formula, system, method, remark, result
"heavily germanium-doped GaN (P63mc, 6.25% of the nitrogen replaced, 2.7×10²¹ dopant atoms/cm³)", "periodically repeated neutral dopants, lattice constants fixed at the undoped r2SCAN values, no SOC", DFT-r2SCAN, not checked against measurements, magnetic moment per dopant 0.53 μB; magnetic moment on Ge 0.15 μB; magnetic moment on Ge's neighbors 0.09 μB
2H-WS2 (P63/mmc) doped on the W site to V/(V + W) = 12.5% (2.3×10²¹ cm⁻³), "bulk layered host at its undoped r2SCAN+rVV10 lattice constants, regularly spaced neutral dopants, without spin-orbit effects", TASK on r2SCAN+rVV10 geometries, not checked against measurements, magnetic moment per dopant 0.16 μB; magnetic moment on V 0.14 μB; magnetic moment on V's neighbors -0.02 μB
"N-doped SiGe (F-43m, 8.7×10²⁰ cm⁻³, 3.7% of Ge sites substituted)", "neutral dopants periodically arranged in the ordered alloy, cell fixed to the undoped r2SCAN one, site point group 3m, spin-orbit interaction omitted", HSE06 on r2SCAN geometries, "not checked against measurements; another form is close in energy, and other methods may prefer it", magnetic moment per dopant 0.99 μB; magnetic moment on N 0.06 μB; magnetic moment on N's neighbors 0.24 μB
β-Ga2O3 (space group C2/m) doped with 1.6×10²¹ cm⁻³ Ta (4.17% substitution on the Ga sublattice), "dopants: neutral and periodic, site neighbors: 6 O, lattice: undoped r2SCAN, SOC: off", LAK on r2SCAN geometries, not checked against measurements, magnetic moment per dopant 1.02 μB; magnetic moment on Ta 0.73 μB; magnetic moment on Ta's neighbors 0.01 μB
"SiC (polytype 3C, space group F-43m, dopant Ga, C-site dopant occupancy 3.12%, concentration 1.5×10²¹ cm⁻³)", "periodically repeated neutral dopants, lattice constants fixed at the undoped r2SCAN values, no SOC", TASK on r2SCAN geometries, not checked against measurements, magnetic moment per dopant 1 μB; magnetic moment on Ga 0.22 μB; magnetic moment on Ga's neighbors 0.18 μB
4H-SiC (P63mc) with Ga on 2.08% of the C sites (1.0×10²¹ cm⁻³), "periodic array of neutral dopants, site beside 4 Si (hexagonal), at the undoped r2SCAN lattice, site symmetry 3m, no spin-orbit coupling", HSE06 on r2SCAN geometries, "not checked against measurements; another form is close in energy, and other methods may prefer it", magnetic moment per dopant 1 μB; magnetic moment on Ga 0.23 μB; magnetic moment on Ga's neighbors 0.18 μB
"4H-SiC:Bi (P63mc, [Bi] = 1.0×10²¹ cm⁻³, 2.08% of Si sites)", "ordered neutral k-site dopants, 4 C neighbors, undoped-host lattice (r2SCAN), site sym. 3m, w/o SOC", DFT-r2SCAN, "not checked against measurements; another form is close in energy, and other methods may prefer it; its carriers are neither clearly free nor bound", magnetic moment per dopant 0.17 μB; magnetic moment on Bi 0.03 μB; magnetic moment on Bi's neighbors 0.06 μB
InGaZnO4 (space group R3m) doped with 1.4×10²¹ cm⁻³ Nb on 11.1% of the Ga sites, "Ga and Zn on separate crystal planes, periodically arranged neutral dopants, cell fixed to the undoped r2SCAN one, site point group m, spin-orbit interaction omitted", LAK on r2SCAN geometries, "not checked against measurements; another form is close in energy, and other methods may prefer it", magnetic moment per dopant 1.01 μB; magnetic moment on Nb 0.78 μB; magnetic moment on Nb's neighbors 0.05 μB
"7.6×10²⁰ cm⁻³ Al-doped SiC (polytype 3C, F-43m, C-site dopant fraction 1.56%)", "periodically repeated neutral dopants, lattice constants fixed at the undoped r2SCAN values, no SOC", LAK on r2SCAN geometries, not checked against measurements, magnetic moment per dopant 1 μB; magnetic moment on Al 0.15 μB; magnetic moment on Al's neighbors 0.20 μB
2H-MoSe2 (P63/mmc) doped on the Se site to Br/(Br + Se) = 6.25% (2.0×10²¹ cm⁻³), "bulk layered host at its undoped r2SCAN+rVV10 lattice constants, regularly spaced neutral dopants, without spin-orbit effects", HSE06 on r2SCAN+rVV10 geometries, not checked against measurements; its carriers are neither clearly free nor bound, magnetic moment per dopant 0.98 μB; magnetic moment on Br 0.04 μB; magnetic moment on Br's neighbors 1.25 μB
InP (F-43m) with Ge on 6.25% of the In sites (1.2×10²¹ cm⁻³), "periodic array of neutral dopants, at the undoped r2SCAN+rVV10 lattice, no spin-orbit coupling", LAK on r2SCAN geometries, not checked against measurements; its carriers are neither clearly free nor bound, magnetic moment per dopant 0.79 μB; magnetic moment on Ge 0.15 μB; magnetic moment on Ge's neighbors 0.24 μB
4H-SiC (P63mc) with In on 2.78% of the C sites (1.3×10²¹ cm⁻³), "periodic array of neutral dopants, site beside 4 Si (hexagonal), at the undoped r2SCAN lattice, site symmetry 3m, no spin-orbit coupling", TASK on r2SCAN geometries, "not checked against measurements; another form is close in energy, and other methods may prefer it", magnetic moment per dopant 0.71 μB; magnetic moment on In 0.19 μB; magnetic moment on In's neighbors 0.14 μB